With TM, we obtain for a neutral H interstitial defect (H_i) in La9ScSn2 in P4/mmm, #123 (24-atom host supercell, chemical potentials taken from the elemental phases) (remark: doubtful: it includes the strain energy of another functional's geometry) a formation energy E_f of -0.93 eV.

With PBEsol, we obtain for Mg4HgSeTe4 in I-4 an average electron effective mass of 0.15 m0.

With PBEsol, we obtain for VMo2 (010) in Cmcm, #63 (6.5 Å thick) (remark: doubtful: the k-mesh, or the interpolation on it, may be too coarse) a D(E) averaged from about 0.2 eV below to about 0.2 eV above EF of 1.154 states/eV per atom.

Calculations on a neutral vacancy on the Ir sublattice (VIr) in IrCuO4 in I4_1md, #109 (24-atom host supercell, chemical potentials taken from the elemental phases) with r²SCAN yield a formation energy E_f of 7.82 eV.

With HSE06, we obtain for Pt at the Al position (PtAl) in 2H-copper aluminum oxide in P6_3/mmc, #194 (doped with 12.5% platinum) a theoretical maximum gap around the Fermi energy of 2.257 eV and a theoretical highest occupied to lowest unoccupied eigenvalue gap of 0.000 eV.

With SOGGA11, we obtain for ZrTa2Pt2Se10 in P3m1, #156 a D(E) averaged from about 0.4 eV below to about 0.4 eV above EF of 0.304 states/eV per atom.

With HSE06, we obtain for RbLiAg2Br4 in I222 a theoretical maximum gap around the Fermi energy of 3.015 eV and a theoretical highest occupied to lowest unoccupied eigenvalue gap of 3.015 eV.

With PBEsol, we obtain for the neutral Cu self-interstitial (Cu_i) in NaSrCuF6 in P312, #149 (27-atom host supercell, chemical potentials taken from the elemental phases) a formation energy E_f of -1.68 eV.

With PBEsol, we obtain for Y2PtNiC in P4/mmm, #123 a D(E) averaged from about 0.4 eV below to about 0.4 eV above EF of 0.495 states/eV per atom.

Calculations on Zr5C4N in Immm, #71 with r²SCAN yield an atomic volume of 12.9 Å³ per atom.

Calculations on Co2PtNi3 in Amm2 with optPBE-vdW yield a theoretical bandgap energy of 0.00 eV.

With r²SCAN, we obtain for RbNdS2 (11-20) in R-3m, #166 (4.1 Å thick) a net spin moment of 0.75 μB/atom.

Calculations on Mo2IrNiGe2 (001) in P-4m2, #115 (6.3 Å thick) with PBEsol yield a D(E) averaged from about 0.2 eV below to about 0.2 eV above EF of 0.959 states/eV per atom, a spin polarization near EF of 22.69 % and a largest local spin magnetic moment μ_spin of 0.721 μB.

Calculations on CoTi2Ge2 (100) in P4/mbm, #127 (9.1 Å thick) with PBEsol yield a surface energy of 2.02 J m-2.

With TM, we obtain for the (11-20) surface of Sr2NiGe in R3m (10.5 Å film) a D(E) averaged from about 0.2 eV below to about 0.2 eV above EF of 0.917 states/eV per atom.

Calculations on MgZr2In (100) in I4/mmm, #139 (8.7 Å thick) with r²SCAN yield a mean distance to the closest neighbouring atom of 3.052 angstrom, an extent of the slab's atomic coordinates along the surface normal of 6.652 angstrom and a min. internuclear distance of 3.014 angstrom.